Computed values

According to DFT (PBEsol), ordered Hf0.5Zr0.5O2 (#88) has a unit cell dimension a of 5.048 Å, a unit cell dimension c of 10.31 Å, a ρ_calc of 8.439 g/cc and a mean distance to the closest neighbouring atom of 2.060 Å.
At the DFT (PBEsol) level, AlNbO4 (Pnc2) (-2.25% biaxial strain in the (100) plane) shows a calculated direct band gap of 3.341 eV.